DFT results

[HSE12s] LiYAl4 [P-3m1]: average DOS within approximately ±0.4 eV of the Fermi level = 0.359 states/eV per atom
[DFT (LDA)] Rb2NaIrCl6 [I4/m]: enthalpy of formation = -1.79 eV per atom
[PET-OMat-S (machine-learned potential)] Sc2Te2Se [Cc], +3% shear strain between [010] and [001] (remark: without LO-TO splitting): maximum zone-center phonon frequency (no LO-TO splitting) = 265 cm^-1
[GFN1-xTB (tight binding)] In3Ga4P6As [R3m], -1.5% biaxial strain in the (0001) plane: volume = 23.4 Å³ per atom
[AM05] Sc2GaAlN4 [I-4]: volume = 12.6 Å³ per atom
[TPSSh] Ba2LaRuO6 [P-1] (remark: not the ground state): theoretical band gap = 1.46 eV
[LDA+U] BTaO4 [F-43m]: bulk modulus K = 148 GPa
[DFT-HSE06] AlBP2 [Pmn21], +1.6% uniaxial strain along [001]: theoretical min. direct gap = 1.441 eV
[DFT (LDA)] Sn2WS5Se [P3m1]: average DOS within approximately ±0.2 eV of the Fermi level = 0.221 states/eV per atom
[DFT-PBEsol] BaCd3Te4 [P4/mmm] (remark: without LO-TO splitting): maximum zone-center phonon frequency (no LO-TO splitting) = 177 cm^-1
[MACE-MPA-0 (machine-learned potential)] MgAuPdZn [F-43m]: isotropic shear modulus μ (Hill approximation) = 20.17 GPa, VRH-averaged elastic modulus E = 56.60 GPa, elastic stiffness c11 = 101.6 GPa, elastic stiffness c12 = 95.76 GPa, elastic stiffness c44 = 54.10 GPa, Poisson's ratio (Voigt–Reuss–Hill average) = 0.403
[GAM] Ga4As3Bi [P-43m]: volume = 27.5 Å³ per atom
[r2SCAN+SOC] Ca2PbSb2 [Immm]: average DOS within approximately ±0.2 eV of the Fermi level = 0.343 states/eV per atom
[rVV10] WMo3Te8 [Imm2], +1.5% biaxial strain in the (010) plane: theoretical band gap = 0.60 eV
[M06-SX] Ca2In2Se5 [P-3m1]: theoretical min. direct gap = 1.304 eV
[N12] GaAlP2 [R3m], +1.5% biaxial strain in the (0001) plane (remark: without LO-TO splitting): maximum zone-center phonon frequency (no LO-TO splitting) = 442 cm^-1
[DFT-r2SCAN] Cs3KRb2Au3Cl3 [Cm]: mean high-frequency relative permittivity = 2.974, n∞ (orientational average) = 1.724
[DFT (LDA)] SrHfO3 [R-3c]: volume = 13.2 Å³ per atom
[DFT-r2SCAN] In2Al3N5 [R3m], at 20 GPa (remark: without LO-TO splitting): maximum zone-center phonon frequency (no LO-TO splitting) = 944 cm^-1
[PBEsol+SOC] IrPt3 [P4/mmm]: average DOS within approximately ±0.2 eV of the Fermi level = 1.547 states/eV per atom
[DFT-HSE06] Lu2AsBi [R-3m], +2.4% biaxial strain in the (0001) plane (remark: without LO-TO splitting): maximum zone-center phonon frequency (no LO-TO splitting) = 154 cm^-1
[rVV10] MgLa2SiO6 [C2/m] (remark: doubtful): directionally averaged hole effective mass (harmonic mean) = 1.720 m₀
[DFT-HSE06] AlTaO4 [P2/c]: theoretical min. direct gap = 5.473 eV
[DFT-PBEsol] In5Sb3Se3 [Pmm2]: bulk modulus K = 24 GPa
[optPBE-vdW] Ca4Ir2PdPtZn2 [Cm]: average DOS within approximately ±0.4 eV of the Fermi level = 0.370 states/eV per atom, alloy formation enthalpy from the Imm2 parent compounds Ca2IrPdZn and Ca2IrPtZn = 0.348 meV per atom
[PBE0] Cd2Hg4STe5 [P3m1]: theoretical band gap = 0.49 eV
[WC] Y2NiZn [P4/mmm]: average DOS within approximately ±0.2 eV of the Fermi level = 0.616 states/eV per atom, ⟨vF⟩ = 4.584 10⁵ m/s
[DFT-r2SCAN] Cs2Sn2Cl5I [Amm2]: minimum optical phonon frequency ω_min at the Γ point (imaginary modes negative) = -76.06 cm^-1
[PET-OMat-S+D3(BJ) (machine-learned potential)] Al3As3Si3Se2S [P31m]: volume = 22.8 Å³ per atom
[PBEsol+D3] Ga2AlBN4 [P-42m] (remark: without LO-TO splitting): maximum zone-center phonon frequency (no LO-TO splitting) = 765 cm^-1
[r2SCAN+rVV10] Cu2CrS4 [P-42m], +2% biaxial strain in the (001) plane, other dimensions held: average nearest-neighbour interatomic distance = 2.167 Å, minimum first-shell distance around Cr = 2.127 Å, largest Cr–ligand distance in the first coordination shell = 2.127 Å
[r2SCAN0] Ca2HgP2 [I4/mmm]: theoretical min. direct gap = 2.381 eV